Calculated properties

amorphous InGaZnO4 (cooled at 3 K/ps), In atom (bonded to 5 O at 2.03 to 2.30 Å), defect-free, quenched sample 8
functional: HSE06 on r2SCAN geometries
remark: such values missed their lab check, which had only other elements; a learned potential made the glass
¹¹⁵In C_Q: -284 MHz